Computed values

When Zr_In in hexagonal gadolinium indate (1/6 substitution) is calculated with r²SCAN, the substitution energy is -3.91 eV. When Pt_Ni in cubic Cr₃Ni (Pm3̄n) (1/8 substitution) is calculated with optB88-vdW (remark: doubtful: it includes the strain energy of another functional's geometry), the substitution energy is -0.30 eV. When Zn_Cd (site 1 of 3) in monoclinic Cd₃Hg₅Se₈ (Pm) (1/6 substitution) is calculated with PBEsol, the substitution energy is -0.09 eV. We ran r2SCAN+rVV10 on Cu_Pt in rhombohedral platinum monoboride (PtB) (R3̄m) (1/14 substitution) and found that its substitution energy is 1.03 eV. We ran TM on In_Ta in triclinic O₆Sr₂TaZr (P1̄) (1/4 substitution) (remark: doubtful: it includes the strain energy of another functional's geometry) and found that its substitution energy is 1.50 eV. When Mn substituting for Mo in D019 MoCo3 (P63/mmc) (1 in 6) is calculated with r2SCAN+rVV10 (remark: doubtful: it includes the strain energy of another functional's geometry), the substitution energy is 0.19 eV. When Ga_Sn in monoclinic GeO₈Si₂Sn (P2/m) (1/4 substitution) is calculated with PBEsol, the substitution energy is 0.19 eV. When Au substituting for Zn in La13Zn2 (P-1) (1 in 4) is calculated with r2SCAN+SOC (remark: doubtful: it includes the strain energy of another functional's geometry), the substitution energy is -1.09 eV. We ran HSE06 on Ir_Rh (site 3 of 3) in tetragonal PdRh₃Y₄ (P4/mmm) (1/12 substitution) and found that its substitution energy is 0.07 eV. When Sr_K in trigonal CsK₂O₈P₂Sc (P3̄m1) (1/4 substitution) is calculated with r2SCAN+D3(BJ)-ATM, the substitution energy is 0.85 eV. We ran r²SCAN on Hg_Cd in tetragonal CdP₄Si₂Zn (I4̄) (1/5 substitution) and found that its substitution energy is 0.62 eV. When Cr substituting for Mo in HfMoO4 (I41/amd) (1 in 4) is calculated with r²SCAN (remark: doubtful), the substitution energy is 0.57 eV. When V substituting for Mo in a sheet of WMoS4 (1 in 6) is calculated with r2SCAN-L (remark: doubtful: it includes the strain energy of another functional's geometry), the substitution energy is 0.24 eV. We ran AM05 on Ga substituting for Ge in Ag2ZnGeTe4 (I-4) (1 in 4) (remark: doubtful: it includes the strain energy of another functional's geometry) and found that its substitution energy is -0.59 eV. We ran r2SCAN+rVV10 on Pd_Pt (site 1 of 5) in tetragonal Pt₁₄VZn (P4/mmm) (1/28 substitution) and found that its substitution energy is -0.30 eV. When Ge_As (next to 1 As and 3 Re) in cubic As₇Re₃ (Im3̄m) (1/28 substitution) is calculated with PBEsol, the substitution energy is -0.61 eV.